Calculations on an O atom (bonded to 1 In and 2 Ga at 1.87 to 2.14 Å) in InGaZnO₄ in a low-density amorphous state at 4.75 g/cm³ (quenched, defect-free, sample ID 3) with r2SCAN (remark: such values missed their lab check; a learned potential made the glass) yield a NQCC C_Q for ¹⁷O of 6.15 MHz and a quadrupolar asymmetry of 0.36.